When Ba-alloyed SrTiO₃ perovskite with 1 Ba on the Sr sublattice per 4 formula units ((001) film at +3% biaxial strain, space group Pmm2, pseudocubic axes a ≤ b) is calculated with r2SCAN+rVV10 (remark: not checked against measurements; for one orientation of the dopants; its symmetry isn't settled; from finite fields, so perhaps 2-3% low), the optical dielectric constant along the a axis is 4.93, the electronic dielectric constant ε∞ along b is 4.93 and the optical dielectric constant along the c axis is 5.34. When perovskite SrTiO3 with 3 Ba for Sr in 4 formula units (lowest arrangement found, (001) film clamped to the lattice of LaNiO3, space group P4mm, pseudocubic axes a ≤ b) is calculated with PBEsol on r2SCAN+rVV10 geometries (remark: this method missed its lab check; for one orientation of the dopants), the optical dielectric constant along the a axis is 5.98, the electronic dielectric constant ε∞ along b is 5.98 and the optical dielectric constant along the c axis is 4.99. When perovskite SrTiO3 ((111) film at -0.5% biaxial strain, space group P-1, pseudocubic axes a ≤ b ≤ c) is calculated with PBEsol on r2SCAN+rVV10 geometries (remark: this method missed its lab check; its symmetry isn't settled), the optical dielectric constant along the a axis is 6.31, the electronic dielectric constant ε∞ along b is 6.33 and the optical dielectric constant along the c axis is 6.34. We ran PBEsol on Ca-alloyed SrTiO₃ perovskite with 4 Ca on the Sr sublattice per 8 formula units (one quasi-random cell, (001) film clamped to the lattice of SrRuO3, space group Pm, pseudocubic axes a ≤ b) (remark: the same calculation in PBEsol on the r2SCAN+rVV10 structure missed its lab check; for one orientation of the dopants) and found that its optical dielectric constant along the a axis is 5.50, its electronic dielectric constant ε∞ along b is 5.80 and its optical dielectric constant along the c axis is 6.01. When a rutile cell of 8 TiO₂ formula units in which 1 Ca and 2 Ta occupy Ti sites (lowest arrangement found, stress-free, space group Cm, the ideal rutile cell's axes a ≤ b) is calculated with LDA (remark: the same calculation in PBEsol on the r2SCAN+rVV10 structure missed its lab check), the optical dielectric constant along the a axis is 6.15, the electronic dielectric constant ε∞ along b is 6.15 and the optical dielectric constant along the c axis is 6.82. We ran PBEsol on r2SCAN+rVV10 geometries on rutile TiO2 ((111) film clamped to the lattice of RuO2, space group C2/m, the ideal rutile cell's axes a ≤ b) (remark: this method missed its lab check) and found that its optical dielectric constant along the a axis is 7.30, its electronic dielectric constant ε∞ along b is 7.30 and its optical dielectric constant along the c axis is 8.57. We ran LDA on a rutile cell of 8 TiO₂ formula units with 4 Ti replaced with Ga and 2 O atoms removed (lowest arrangement found, stress-free, space group P1, the ideal rutile cell's axes a ≤ b) (remark: the same calculation in PBEsol on the r2SCAN+rVV10 structure missed its lab check; the rutile cell is probably only metastable) and found that its optical dielectric constant along the a axis is 5.10, its electronic dielectric constant ε∞ along b is 5.16 and its optical dielectric constant along the c axis is 5.78. When Sr₂ZrO₄ in the Ruddlesden-Popper structure ((001) film at 0% biaxial strain, space group P42/ncm, the ideal Ruddlesden-Popper cell's axes a ≤ b) is calculated with PBEsol (remark: the same calculation in PBEsol on the r2SCAN+rVV10 structure missed its lab check), the optical dielectric constant along the a axis is 4.22, the electronic dielectric constant ε∞ along b is 4.22 and the optical dielectric constant along the c axis is 4.17. We ran PBEsol on a superlattice of alternating rutile TiO₂ and GeO₂ layers in the (100) orientation (5 and 1 cation planes in turn, stress-free, space group P2/m, the ideal rutile cell's axes) (remark: the same calculation in PBEsol on the r2SCAN+rVV10 structure missed its lab check) and found that its optical dielectric constant along the a axis is 6.62, its electronic dielectric constant ε∞ along b is 6.69 and its optical dielectric constant along the c axis is 8.19. We ran LDA on TiO₂ with a rutile-type crystal structure ((110) film at +1% biaxial strain, space group Imma, the ideal rutile cell's axes a ≤ b) (remark: the same calculation in PBEsol on the r2SCAN+rVV10 structure missed its lab check) and found that its optical dielectric constant along the a axis is 7.33, its electronic dielectric constant ε∞ along b is 7.33 and its optical dielectric constant along the c axis is 8.81. We ran LDA on an anatase TiO₂/SiO₂ (001) superlattice (2 and 2 cation planes in turn, stress-free, space group P21/m, the ideal anatase cell's axes a ≤ b) (remark: the same calculation in PBEsol on the r2SCAN+rVV10 structure missed its lab check) and found that its optical dielectric constant along the a axis is 5.05, its electronic dielectric constant ε∞ along b is 4.92 and its optical dielectric constant along the c axis is 4.73. When Ge-alloyed SrTiO₃ perovskite with 1 Ge on the Ti sublattice per 8 formula units (stress-free, space group R-3, pseudocubic axes a ≤ b ≤ c) is calculated with LDA (remark: the same calculation in PBEsol on the r2SCAN+rVV10 structure missed its lab check; its symmetry isn't settled), the optical dielectric constant along the a axis is 6.03, the electronic dielectric constant ε∞ along b is 6.03 and the optical dielectric constant along the c axis is 6.03. We ran LDA on Mg-doped rutile TiO₂ with 1 Mg replacing Ti and 1 O vacancy per 8 formula units (lowest arrangement found, (101) film clamped to the lattice of RuO2, space group P1, the ideal rutile cell's axes) (remark: the same calculation in PBEsol on the r2SCAN+rVV10 structure missed its lab check; for one orientation of the dopants) and found that its optical dielectric constant along the a axis is 6.29, its electronic dielectric constant ε∞ along b is 6.11 and its optical dielectric constant along the c axis is 6.92. We ran PBEsol on r2SCAN+rVV10 geometries on an anatase TiO₂/GeO₂ (001) superlattice (3 and 1 cation planes in turn, stress-free, space group P-4m2, the ideal anatase cell's axes a ≤ b) (remark: this method missed its lab check) and found that its optical dielectric constant along the a axis is 6.09, its electronic dielectric constant ε∞ along b is 6.09 and its optical dielectric constant along the c axis is 5.79. When Zn-doped rutile TiO₂ with 1 Zn replacing Ti and 1 O vacancy per 16 formula units (lowest arrangement found, stress-free, space group Cm, the ideal rutile cell's axes a ≤ b) is calculated with LDA (remark: the same calculation in PBEsol on the r2SCAN+rVV10 structure missed its lab check), the optical dielectric constant along the a axis is 6.85, the electronic dielectric constant ε∞ along b is 6.85 and the optical dielectric constant along the c axis is 8.10. We ran PBEsol on r2SCAN+rVV10 geometries on Sr₄Ti₃O₁₀ in the Ruddlesden-Popper structure ((001) film at +0.5% biaxial strain, space group I4/mmm, the ideal Ruddlesden-Popper cell's axes a ≤ b) (remark: this method missed its lab check) and found that its optical dielectric constant along the a axis is 5.74, its electronic dielectric constant ε∞ along b is 5.74 and its optical dielectric constant along the c axis is 5.52. We ran PBEsol on r2SCAN+rVV10 geometries on perovskite CaTiO3 with 4 Y for Ca and 4 Al for Ti in 8 formula units (one quasi-random cell, stress-free, space group P1, pseudocubic axes a ≤ b ≤ c) (remark: this method missed its lab check) and found that its optical dielectric constant along the a axis is 5.05, its electronic dielectric constant ε∞ along b is 5.08 and its optical dielectric constant along the c axis is 5.03. When a rutile cell of 8 TiO₂ formula units in which 1 La and 1 P occupy Ti sites (lowest arrangement found, stress-free, space group P1, the ideal rutile cell's axes a ≤ b) is calculated with LDA (remark: the same calculation in PBEsol on the r2SCAN+rVV10 structure missed its lab check; the rutile cell is partly reconstructed), the optical dielectric constant along the a axis is 4.90, the electronic dielectric constant ε∞ along b is 5.35 and the optical dielectric constant along the c axis is 5.88. When anatase TiO2 with 2 Al for Ti and 2 interstitial H in 8 formula units (lowest arrangement found, stress-free, space group P21, the ideal anatase cell's axes a ≤ b) is calculated with PBEsol on r2SCAN+rVV10 geometries (remark: this method missed its lab check), the optical dielectric constant along the a axis is 5.98, the electronic dielectric constant ε∞ along b is 5.98 and the optical dielectric constant along the c axis is 5.00. When PbHfO₃ crystallized in a perovskite lattice (stress-free, space group R3c, pseudocubic axes a ≤ b ≤ c) is calculated with PBEsol on r2SCAN+rVV10 geometries (remark: this method missed its lab check), the optical dielectric constant along the a axis is 6.12, the electronic dielectric constant ε∞ along b is 6.12 and the optical dielectric constant along the c axis is 6.11. We ran LDA on Hf-alloyed SrTiO₃ perovskite with 1 Hf on the Ti sublattice per 4 formula units ((001) film clamped to the lattice of SrVO3, space group P4, pseudocubic axes a ≤ b) (remark: the same calculation in PBEsol on the r2SCAN+rVV10 structure missed its lab check; for one orientation of the dopants) and found that its optical dielectric constant along the a axis is 5.72, its electronic dielectric constant ε∞ along b is 5.72 and its optical dielectric constant along the c axis is 5.37. When defective SrHfO₃ in the perovskite structure with 2 H_int and 1 strontium vacancy per 8-formula-unit cell (lowest arrangement found, stress-free, space group Pm, pseudocubic axes a ≤ b ≤ c) is calculated with PBEsol on r2SCAN+rVV10 geometries (remark: this method missed its lab check), the optical dielectric constant along the a axis is 4.34, the electronic dielectric constant ε∞ along b is 4.35 and the optical dielectric constant along the c axis is 4.19. When a rock-salt MgO supercell with 2 of its 16 Mg atoms replaced by Be (one quasi-random cell, (001) film at +1% biaxial strain, space group P1, pseudocubic axes a ≤ b) is calculated with PBEsol on r2SCAN+rVV10 geometries (remark: this method missed its lab check), the optical dielectric constant along the a axis is 3.19, the electronic dielectric constant ε∞ along b is 3.21 and the optical dielectric constant along the c axis is 3.17. We ran LDA on an anatase cell of 16 TiO₂ units in which bismuth replaces 2 of the titanium atoms and 1 oxygen atom is missing (lowest arrangement found, stress-free, space group P-1, the ideal anatase cell's axes a ≤ b) (remark: the same calculation in PBEsol on the r2SCAN+rVV10 structure missed its lab check; the anatase cell is partly reconstructed) and found that its optical dielectric constant along the a axis is 6.41, its electronic dielectric constant ε∞ along b is 6.72 and its optical dielectric constant along the c axis is 6.13.